Crystal	Space group	Case	Functional	Remark	Density of states within about 0.2 eV of the Fermi energy [states/eV per atom]
Ta2W2VC5	I4/mmm	-	HISS	-	0.363
(100) orthorhombic La3Pt3Ni surface	Imm2, no. 44	film thickness 10.1 Å	DFT-PBEsol	-	0.686
Nb3Mo2Ru	Cmmm	(010) surface, 6.7 Å film	DFT-PBEsol	-	1.034
MnPt2Ni9	-	(0001) thin film, around 12 Å thick, {111} surface in the parent cubic setting, substitutional Pd on the outermost Ni sites	DFT (r2SCAN)	doubtful	0.891